Calculated properties

At the EAM (force field) level, Co1 Fe2 Ni2 Pd3 (Pmmm, no. 47) shows a lowest zone-centre optic mode frequency (negative when imaginary) of 108.1 cm^-1.
At the GFN1-xTB (tight binding) level, hexagonal close-packed rhodium (under uniaxial strain of +0.8% in the [11-20] direction) shows a lowest zone-centre optic mode frequency (negative when imaginary) of 93.00 cm^-1.
According to PBEsol, C1 Hf1 Mo1 N1 (P3m1, no. 156) has a lowest zone-centre optic mode frequency (negative when imaginary) of 125.9 cm^-1.
According to CHGNet 0.3.0 (machine-learned potential), an isolated sheet of Ge1 S1 Se1 (in-plane uniaxial ε = -2.4%, ⊥ shortest lattice translation) has a lowest zone-centre optic mode frequency (negative when imaginary) of -38.42 cm^-1.
According to PBEsol, K2 Nb1 O6 Ta1 (Amm2, no. 38) has a lowest zone-centre optic mode frequency (negative when imaginary) of -124.2 cm^-1, a mean electronic dielectric constant ε_∞ of 5.731 and a n_avg (long-wavelength limit, mean over directions) of 2.394. In experiments on KTa0.5Nb0.5O3 (alloy), the refractive index is 2.275 (film, at 488 nm).
At the MACE-MPA-0 (machine-learned potential) level, ordered AlAs0.5P0.5 (R-3m, no. 166) shows a lowest zone-centre optic mode frequency (negative when imaginary) of 113.8 cm^-1.
At the PET-OMAD-S (machine-learned potential) level, Ca1 Ga1 Ge1 H1 (P3m1, no. 156) (biaxially strained by +2% in the (0001) plane) shows a lowest zone-centre optic mode frequency (negative when imaginary) of 141.1 cm^-1.
At the EAM (force field) level, Co2 Cu1 Ni1 (R-3m, no. 166) shows a lowest zone-centre optic mode frequency (negative when imaginary) of 91.57 cm^-1.
At the PBE level, ordered Al0.75In0.25N (P-43m, no. 215) (P = 3 GPa) shows a lowest zone-centre optic mode frequency (negative when imaginary) of 192.8 cm^-1.
According to MACE-MPA-0 (machine-learned potential), Cu3Au-type TiPt3 (biaxially strained by -2.4% in the (001) plane) has a lowest zone-centre optic mode frequency (negative when imaginary) of 111.3 cm^-1.
At the LDA level, ordered AlTe0.5Se0.5 (R3m, no. 160) shows a lowest zone-centre optic mode frequency (negative when imaginary) of 55.56 cm^-1.
At the PBEsol level, cubic strontium titanate (Pm-3m, no. 221) (under uniaxial strain of +0.8% in the [111] direction) (remark: doubtful) shows a lowest zone-centre optic mode frequency (negative when imaginary) of -92.43 cm^-1.
According to PBEsol, copper gallium oxide (R-3m, no. 166) (lattice fixed to that of CuAlO2) has a lowest zone-centre optic mode frequency (negative when imaginary) of 123.5 cm^-1, a mean electronic dielectric constant ε_∞ of 6.140, a n_avg (long-wavelength limit, mean over directions) of 2.478 and a birefringence (n_e − n_o) of -0.363.
At the PET-OMat-S (machine-learned potential) level, Ba2HgZnO4 (P4/mmm) shows a lowest zone-centre optic mode frequency (negative when imaginary) of 50.54 cm^-1.
According to r2SCAN, Rb2PtI6 (Fm-3m) (-3% biaxial strain in the (001) plane) has a lowest zone-centre optic mode frequency (negative when imaginary) of -29.08 cm^-1.
According to LDA, Cd1 Co1 O2 (P-4m2, no. 115) (remark: not the ground state) has a lowest zone-centre optic mode frequency (negative when imaginary) of 90.56 cm^-1.
At the PET-OMat-S (machine-learned potential) level, Si8 Ti3 W1 (Amm2, no. 38) shows a lowest zone-centre optic mode frequency (negative when imaginary) of 110.0 cm^-1.
According to CHGNet 0.3.0 (machine-learned potential), ordered In0.5Ga0.5As (R3m, no. 160) (lattice fixed to that of InGaSb2) has a lowest zone-centre optic mode frequency (negative when imaginary) of 38.79 cm^-1.
According to CHGNet 0.3.0 (machine-learned potential), PdPt (P4/mmm) (on the lattice of NiPt) has a lowest zone-centre optic mode frequency (negative when imaginary) of 175.4 cm^-1.
At the PBEsol level, Cu2 Ga1 (I4/mmm, no. 139) shows a lowest zone-centre optic mode frequency (negative when imaginary) of 167.8 cm^-1.
At the PET-OMat-S (machine-learned potential) level, Be1 Co3 O4 (I-42m, no. 121) (remark: not the ground state) shows a lowest zone-centre optic mode frequency (negative when imaginary) of 168.4 cm^-1.
According to GFN1-xTB (tight binding), ordered Ge0.625Si0.375 (P3m1, no. 156) (under uniaxial strain of +3.6% in the [1-100] direction, other dimensions fixed) has a lowest zone-centre optic mode frequency (negative when imaginary) of 45.64 cm^-1.
At the PBE level, polar orthorhombic zirconia (under uniaxial strain of +0.8% in the [001] direction) shows a lowest zone-centre optic mode frequency (negative when imaginary) of 115.4 cm^-1, a mean electronic dielectric constant ε_∞ of 5.456 and a n_avg (long-wavelength limit, mean over directions) of 2.336. As measured, unstrained ZrO2 (phase not stated) has an electronic permittivity of 4.84 and a refractive index of 2.2 (mean index).
According to PBE, ordered ZnS0.5Se0.5 (P-4m2, no. 115) (biaxially strained by +1% in the (001) plane) has a lowest zone-centre optic mode frequency (negative when imaginary) of 82.46 cm^-1, a mean electronic dielectric constant ε_∞ of 6.634 and a n_avg (long-wavelength limit, mean over directions) of 2.576.